Calculated properties

r2SCAN gives Ni impurity in aluminium (Al) in Fm-3m (remark: this method missed its lab check on differences between solutes) an equilibrium activation energy of diffusion by vacancies, from its most stable site of 1.75 eV.
optB86b-vdW on r2SCAN geometries predicts that dissolved Ca in Ti in P63/mmc (remark: the same calculation in r2SCAN missed its lab check on differences between solutes; this route is in doubt) has an equilibrium activation energy of diffusion by vacancies, from its most stable site of 2.41 eV.
RPBE on r2SCAN geometries predicts that K impurity in metallic rhodium (Rh) in Fm-3m (remark: the same calculation in r2SCAN missed its lab check on differences between solutes) has an equilibrium activation energy of diffusion by vacancies, from its most stable site of 2.65 eV.
optB86b-vdW on r2SCAN geometries gives Na impurity in niobium metal (Nb) in Im-3m (remark: the same calculation in r2SCAN missed its lab check on differences between solutes) an equilibrium activation energy of diffusion by vacancies, from its most stable site of 2.97 eV.
PBEsol on r2SCAN geometries predicts that K impurity in tantalum metal (Ta) in Im-3m (remark: the same calculation in r2SCAN missed its lab check on differences between solutes; may not be converged with the cell's size; this route is in doubt) has an equilibrium activation energy of diffusion by vacancies, from its most stable site of 3.04 eV.
RPBE on r2SCAN geometries gives Ti impurity in osmium (Os) in P63/mmc (remark: the same calculation in r2SCAN missed its lab check on differences between solutes) an equilibrium activation energy of diffusion by vacancies, from its most stable site of 5.96 eV.
r2SCAN predicts that dissolved Ir in Au in Fm-3m (remark: this method missed its lab check on differences between solutes) has an equilibrium activation energy of diffusion by vacancies, from its most stable site of 1.91 eV.